DFT results

With DFT (PBE), we obtain for the (100) surface plane of AuIn2 intermetallic (space group P4/nmm) (8.9-Å-thick slab) a γ_surf of 0.45 J/m2.

With r2SCAN meta-GGA, we obtain for a (100)-oriented ordered PdGe0.5Si0.5 surface (space group Pmn2_1) (3.5-Å-thick slab) (remark: doubtful: it includes the strain energy of another functional's geometry) a γ_surf of 1.18 J/m2.

With PBEsol+D3, we obtain for the (010) surface plane of rubidium gold bromide (RbAuBr3) (space group C2/m) (11.2-Å-thick slab) (remark: doubtful: it includes the strain energy of another functional's geometry) a γ_surf of 0.31 J/m2.

With DFT (PBEsol), we obtain for the (001) surface plane of nickel boride (NiB) (space group Cmcm) (5.9-Å-thick slab) a γ_surf of 2.83 J/m2.

With PBE+D3, we obtain for a (111)-oriented Au surface (space group Fm-3m) (9.4-Å-thick slab) (remark: doubtful: it includes the strain energy of another functional's geometry) a γ_surf of 1.48 J/m2. As measured, Au (fcc, Fm-3m) has a mean surface energy of 1.4 J/m².

With SevenNet-l3i5+D3(BJ) (machine-learned potential), we obtain for a (110)-oriented rock-salt RbBr surface (7.4-Å-thick slab) a γ_surf of 0.28 J/m2.

With DFT-LDA, we obtain for a (100)-oriented ordered Mg0.2Zn0.8O surface (space group C2/m) (13.0-Å-thick slab) (remark: doubtful: it includes the strain energy of another functional's geometry) a γ_surf of 2.69 J/m2.

With PBE+D3(BJ), we obtain for a (11-20)-oriented CdSiP2 surface (space group R3m) (7.8-Å-thick slab) (remark: doubtful: it includes the strain energy of another functional's geometry) a γ_surf of 0.49 J/m2.